{"formula": "Ir5Mn", "sg": "Cmmm, No. 65", "xc": "PBEsol+SOC", "magnetic moment [μB per atom]": 0.30}
{"formula": "Fe2P4RhRu", "sg": "Pm, No. 6", "xc": "PBEsol", "magnetic moment [μB per atom]": 0.02}
{"formula": "Co2Fe3 (1 1 0)", "sg": "P4/mmm, No. 123", "case": "4.0 Å film", "xc": "r2SCAN", "magnetic moment [μB per atom]": 2.47}
{"formula": "CrNaSe2 (11-20)", "sg": "R3m, No. 160", "case": "7.4 Å film", "xc": "HSE06", "magnetic moment [μB per atom]": 0.75}